DFT results

orthorhombic FeRuCoNi in Fmmm was studied in DFT-PBEsol, where its near-Fermi-level density of states (DOS, window half-width ≈ 0.4 eV) equals 1.270 states/eV per atom, its spin polarization P close to the Fermi level equals 0.31 %, its maximum spin magnetic moment on a single atom equals 2.381 μB and its ΔH_mix relative to Ru₂CoNi (Pmmm) and Fe₂CoNi (Pmmm) equals -2.379 meV atom⁻¹.
A (11-20) slab of rhombohedral MgSc₂MnO₆ in R-3 (5.3 Å film) was studied in DFT-PBEsol, where its electron affinity equals 4.62 eV.
Within DFT-PBEsol, a Mn_Co center in monoclinic Ca₂CoC₂N₂ in C2/c (1 in 4) (remark: doubtful: it relaxed to a cell whose proportions differ from the given one's by over 8%) is found to have a near-Fermi-level density of states (DOS, window half-width ≈ 0.4 eV) of 0.244 states/eV per atom, a spin polarization P close to the Fermi level of 3.27 %, a net μ_spin per cell of 0.560 μB and a maximum spin magnetic moment on a single atom of 0.155 μB.
A neutral As vacancy (5-fold site) in CsMgInAs2 in C2/m (30-atom cell) was studied in DFT-PBEsol, where its computed widest band gap in the vicinity of the Fermi level equals 0.961 eV and its computed energy gap between occupied and unoccupied states equals 0.000 eV.